Simulation summary

Within DFT (r2SCAN), a neutral Si antisite on the Al site in Al$_3$MnSc$_3$Si$_2$ (P31m) (27-atom cell) (remark: not the ground state) is found to have a mean radial displacement of the defect's first coordination shell (positive outward) of -0.021 angstrom and a maximum host-atom displacement of 0.108 angstrom.
In the lab, AuTi3 (Pm-3n) shows a = 5.094 Å (A15). β-AuTi$_3$ (Pm$\bar{3}$n) was studied in DFT (r2SCAN), where its unit-cell parameter a equals 5.085 angstrom.
Au replacing Zn in ZnCdSi$_2$As$_4$ (I$\bar{4}$) (1 in 8) was studied in r2SCAN0 (remark: doubtful), where its total magnetic moment per cell equals 1 μB.
Within DFT (PBEsol), Al$_2$GeTe (I$\bar{4}$2d) is found to have a c$_{33}$ of 82.68 GPa, a c$_{44}$ of 36.37 GPa, a Hill-averaged Poisson ratio of 0.274, a longitudinal wave speed c$_L$ in a polycrystal of 4.815 km/s, a S-wave velocity of the polycrystalline material of 2.687 km/s and a Debye temperature derived from elastic moduli of 298.4 K.
InKBr$_3$ (R3) was studied in hybrid DFT (HSE06), where its volume per atom equals 37.6 Å³ per atom.
the (100) AgRaSF surface (P4/nmm) (8.6 Å film) was studied in HISS+SOC, where its IP equals 4.89 eV.
When Co (Fm-3m) is measured, the mean surface energy is 2.282 J/m² (high temperature, near melting point). the (111) β-cobalt surface (14.0 Å film) was studied in DFT (PBEsol), where its surface formation energy equals 2.49 J m-2.
Within DFT (r2SCAN), Zr replacing Pd in PdTe$_2$ (palladium ditelluride) (P$\bar{3}$m1) (1 in 9) is found to have a DOS within ~0.4 eV of E$_F$ of 0.440 states/eV per atom.
Ir$_2$SrBaO$_6$ (P3m1) was studied in MACE-MPA-0 (machine-learned potential), where its highest Γ-point phonon frequency of the simulation cell equals 612.0 cm⁻¹.
Within hybrid DFT (HSE06), Al$_6$Sr (P4/mmm) is found to have a DOS within ~0.4 eV of E$_F$ of 0.238 states/eV per atom.
Sn$_2$GaPd$_9$ (P4/mmm) was studied in DFT (r2SCAN), where its enthalpy of formation equals -0.48 eV atom⁻¹.
The (010) surface of Au6AgIn3 (P21/m) (4.6 Å film) was studied in DFT (PBEsol), where its avg. NN distance r$_{NN}$ equals 2.768 angstrom, its separation of the film's two opposite outermost atomic planes equals 2.820 angstrom and its shortest interatomic contact equals 2.725 angstrom.
A (010)-oriented film of InCaBr$_3$ (about 14 Å thick) was studied in hybrid DFT (HSE06), where its calculated E$_g$^dir equals 3.790 eV.
The (100) surface of KCuO2 (Cmcm) (6.7 Å film) was studied in PET-MAD-S 1.6 (machine-learned potential), where its surface formation energy equals 0.32 J m-2.
The neutral S vacancy (site 3 of 6) in ReMoS$_3$Se (Cm) (24-atom cell, from the pure elements) was studied in rVV10, where its formation energy E$_f$ equals 1.66 eV.
Within hybrid DFT (HSE06), Ga substituting for Al (site 1 of 3) in Pt2NiAl3 (R3m) (1 in 12) is found to have a DOS within ~0.4 eV of E$_F$ of 0.355 states/eV per atom.
Within DFT (r2SCAN), O replacing N in Mo$_3$TiZr$_2$N$_6$ (P312) (1 in 18) (remark: doubtful: the cells may differ in a second way, such as a distortion that only some of them made, so their differences needn't come from the stated change) is found to have a DOS within ~0.4 eV of E$_F$ of 0.314 states/eV per atom.
The neutral O vacancy (next to 1 Ir) in InIrSc$_2$O$_8$ (Cmmm) (24-atom cell, from the pure elements) was studied in r2SCAN+D3(BJ)-ATM, where its formation energy E$_f$ equals 2.00 eV.
Within PET-OMat-S (machine-learned potential), Pb$_4$W$_3$MoHf$_8$ (I4/mmm) (remark: doubtful: it relaxed to a cell whose proportions differ from the given one's by over 8%) is found to have a volume per atom of 21.1 Å³ per atom.
FeCa$_3$N$_3$ (Cmcm) was studied in PET-OMat-S (machine-learned potential), where its VRH shear modulus G equals 46.55 GPa, its Hill-averaged Young's modulus equals 117.6 GPa, its Hill-averaged Poisson ratio equals 0.263, its longitudinal wave speed c$_L$ in a polycrystal equals 6.561 km/s, its S-wave velocity of the polycrystalline material equals 3.722 km/s and its Debye temperature derived from elastic moduli equals 495.3 K.
Within PET-OMat-S (machine-learned potential), Ni$_3$PdSc$_4$ (R$\bar{3}$m) is found to have an incompressibility of 106 GPa.
the (10$\bar{1}$1) Pt$_6$Y$_2$P surface (R$\bar{3}$m) (14.0 Å film) was studied in HISS, where its electron work function equals 4.19 eV.
In the lab, FePd3 (Pm-3m) shows an ordered moment of 3 μB (Cu3Au (L1_2) type, ordered, for Fe, extrapolated to 0 K, neutron diffraction and magnetization). Within TM, L12 FePd3 (Pm-3m) is found to have a DOS within ~0.4 eV of E$_F$ of 0.920 states/eV per atom, a spin polarization near E$_F$ of -48.35 % and a highest spin moment of any atom of 3.323 μB.
Within hybrid DFT (HSE06), the (010) face of FeNb$_2$O$_6$ (iron(II) niobate) (C2/m) (5.6 Å film) is found to have an EA of 2.70 eV.